With DFT (r2SCAN), we obtain for an In atom (neighbours O at 2.05, 2.11, 2.15, 2.17, 2.31 and 2.59 Å; nearest metal Zn at 3.06 Å; 5.27 Å from the defect) at an O vacancy holding one H (charge 0; as H on metal; the missing O was bonded to 1 In, 1 Ga and 1 Zn; nearest metals Ga at 1.9 Å, Zn at 1.9 Å, In at 2.5 Å, Ga at 2.6 Å and In at 2.9 Å) in a-InGaZnO4 (remark: not checked against measurements; a learned potential made the glass; it may ionize in a larger cell; this method's Ga and In couplings were 30 to 70% too small in two measured radicals; the isotropic part lacks core polarization; this form is never the stable one in HSE06) an A_iso(¹¹⁵In) of 135 MHz, a smallest-magnitude eigenvalue of the In-115 hyperfine matrix of 132 MHz, a principal value of A(¹¹⁵In) with the second-largest magnitude of 132 MHz and a largest-magnitude principal value of the ¹¹⁵In hyperfine tensor of 140 MHz.